Calculated properties

Cr segregated at the Σ5 (210)[001] symmetric tilt grain boundary in fcc Cu (0.86 nm² per solute atom) was studied in RPBE (remark: the same calculation in r2SCAN missed its lab check), where its energy change on moving the solute from a substitutional site in bulk Cu to the most stable segregation site equals -0.22 eV.